According to DFT-PBE, NiSiTi (space group P4/nmm) has a lowest optical phonon at the zone centre (negative if imaginary) of 166.9 cm⁻¹.

At the PBE+D3 level, wurtzite GaP (10-10) (space group P6_3mc) (slab thickness = 6.6 Å) shows an ionization energy of 5.15 eV. Experiment gives GaP (F-43m) an ionisation energy of 6.01 eV.